DFT results

crystal & space group & case & functional & result \\
\hline
W2Ru2CuNi3 & Fmmm & - & r²SCAN & formation energy from the elements 0.08 eV/atom \\
Cu$_{3}$Ge$_{2}$Sc$_{3}$Si & P31m, #157 & $\mathrm{Pt_{Cu}}$ defect, 1 out of 9 & r²SCAN & length of lattice vector a 6.501 angstrom; unit-cell parameter c 3.922 angstrom; average distance from the dopant site to its 12 nearest neighbors 2.816 angstrom; ΔV$_{atom}$/V$_{atom}$ 0.699 % \\
K$_{2}$PdS$_{2}$(010) surface & Cmc2$_{1}$, #36 & 17.2 Å thick film & HSE & calculated direct band gap 1.826 eV \\
Ge$_{4}$NiPt$_{2}$ & R$\bar{3}$m, #166 & - & MACE-MPA-0 (machine-learned potential) & frequency of the lowest Γ-point optical mode (negative values denote imaginary frequencies) 50.12 cm⁻¹ \\